DFT results

Q: What does r2SCAN meta-GGA give for a sheet of Ti2Hf3Se8Te2 (Cm) (number of layers: 1)?
A: The work function is 5.21 eV.